We ran DD-RSH-CAM on CdHgS2 (Cm) (on the lattice of MgHgS2) and found that its calculated band gap Eg is 1.61 eV.